## clean TiN(100), surface Ti atom (bonded to 5 N, and to C of the adsorbate; 0.1 Å above the adsorbate-free surface's top heavy atom) beside the adsorbed product of the step ZnEt2 → ZnEt* + Et*, at a coverage of 0.86/nm²
r2SCAN+rVV10 results
remark: the product may have lower forms
shortest Ti–N bond length: 2.10 Å
longest Ti–N bond: 2.27 Å
surface–adsorbate Ti–C bond length: 2.17 Å

## bare (111)-oriented copper surface, Ti atom (bonded to 4 N, and to Cu of the surface) of intact adsorbed Ti(NMe2)4, at a coverage of 0.67/nm²
r2SCAN+rVV10 results
shortest Ti–N bond length: 1.91 Å
longest Ti–N bond: 2.02 Å
r(Ti_ads–Cu_surf): 3.09 Å
z − z(top heavy atom of the adsorbate-free surface): 2.9 Å